Q: What does r2SCAN meta-GGA give for rhombohedral cadmium mercury zinc sulfide (CdHgZn3S5) (R3m, rhombohedral)?
A: The theoretical bandgap is 1.2 eV.

Task: estimate the sX-LDA result for Ag2ScInS4 (P2221).
Answer: theoretical bandgap 2.2 eV

Q: What does SOGGA give for Y2Mn2Ga2B (C2/m) (+1% biaxial strain in the (100) plane)?
A: The theoretical bandgap is 0.0 eV.

Q: What does HSE06 hybrid DFT give for cubic yttrium silicide (Y4Si3) (I-43d, cubic) (at 1.5 GPa)?
A: The theoretical bandgap is 0.0 eV.

Q: What does r2SCAN+D3(BJ)-ATM give for monoclinic intermetallic Pd4Cu3Sn2 (C2/m, monoclinic) (-2% biaxial strain parallel to (100))?
A: The theoretical bandgap is 0.0 eV.

Task: estimate the HSE06 hybrid DFT result for Na3TaF8 (C2/c) (at 2 GPa).
Answer: theoretical bandgap 6.7 eV

Q: What does DFT-LDA give for trigonal intermetallic Fe5Pb (P-3m1, trigonal) (spin polarization neglected)?
A: The theoretical bandgap is 0.0 eV.

Task: estimate the HSE06 hybrid DFT result for monoclinic In4SiS4 (Cc, monoclinic) (ε = +2% along [010], all other strain components zero).
Answer: theoretical bandgap 1.0 eV

Q: What does DFT (PBEsol) give for orthorhombic intermetallic TaRuNiPt (Pmmm, orthorhombic)?
A: The theoretical bandgap is 0.0 eV.

Task: estimate the HSE06+D3(BJ) result for monoclinic C2Br6Se (P21/m, monoclinic) (at 3 GPa).
Answer: theoretical bandgap 1.5 eV

Task: estimate the vdW-DF2 result for VZnCd2Ga3 (C2/m).
Answer: theoretical bandgap 0.0 eV

Q: What does DFT (PBEsol) give for triclinic Li2HAsS4 (P1, triclinic)?
A: The theoretical bandgap is 2.0 eV.